Calculated properties

Compound  Symmetry  System  Method  Remark  Result
SnSi₇C₈  P3m1  -2% uniaxial strain along [0001]  GFN1-xTB (tight binding)  -  ΔE vs. the undeformed cell 6.057 meV/atom; uniaxial stress σ (positive in tension) -8.466 GPa
SnGe3Si2N8  Pm  +3.6% biaxial strain in the (001) plane, other dimensions held  PBE  -  ΔE vs. the undeformed cell 31.38 meV/atom; average in-plane normal stress (+ tensile, − compressive) 11.00 GPa
CdZn₃O₄  Pm  +3% biaxial strain in the (001) plane  r2SCAN  doubtful: it includes the strain energy of another functional's geometry  ΔE vs. the undeformed cell 25.85 meV/atom
InGa₂N₃  R3  +2.4% biaxial strain in the (0001) plane  SevenNet-0 (machine-learned potential)  -  ΔE vs. the undeformed cell 13.64 meV/atom; average in-plane normal stress (+ tensile, − compressive) 6.639 GPa
WMo₃  P2/m  +4.5% uniaxial strain along [100]  PET-OMat-S (machine-learned potential)  -  ΔE vs. the undeformed cell 23.70 meV/atom; uniaxial stress σ (positive in tension) 10.15 GPa
GeSi₂N₄  Pm  +1.5% uniaxial strain along [010]  GFN1-xTB (tight binding)  -  ΔE vs. the undeformed cell 2.405 meV/atom; uniaxial stress σ (positive in tension) 4.393 GPa
MoS₂  -  isolated sheet, +0.8% biaxial strain in its plane  PET-OMAD-S (machine-learned potential)  -  ΔE vs. the undeformed cell 1.819 meV/atom; average in-plane stress (tensile positive) 1.270 N/m
SrCaTi₂O₆  Cmmm  -1% biaxial strain in the (001) plane  RPBE+U  -  ΔE vs. the undeformed cell 2.068 meV/atom; average in-plane normal stress (+ tensile, − compressive) -2.738 GPa
Pb₂ZrTiO₆  I4mm  -2.4% biaxial strain in the (001) plane  r2SCAN  -  ΔE vs. the undeformed cell 8.542 meV/atom
PbSeO₃  -  isolated sheet, +0.75% biaxial strain in its plane  PET-MAD-S 1.6 (machine-learned potential)  -  ΔE vs. the undeformed cell 0.346 meV/atom; average in-plane stress (tensile positive) 0.184 N/m
kesterite-type Cu₂ZnSnSe₄  -  +2.4% biaxial strain in the (001) plane, other dimensions held  PET-MAD-S 1.6 (machine-learned potential)  -  ΔE vs. the undeformed cell 10.17 meV/atom; average in-plane normal stress (+ tensile, − compressive) 2.784 GPa
Ti₂Nb₃N₅  P6̄m2  +1.6% biaxial strain in the (0001) plane  MACE-MPA-0 (machine-learned potential)  -  ΔE vs. the undeformed cell 11.60 meV/atom; average in-plane normal stress (+ tensile, − compressive) 10.79 GPa